{"compound": "GeSb2S4", "system": "sheet, +0.5% biaxial strain in its plane", "method": "PET-MAD-S 1.6 (machine-learned potential)", "elastic strain energy [meV/atom]": 0.242, "mean in-plane stress (σ_xx + σ_yy)/2 (negative in compression) [N/m]": 0.414}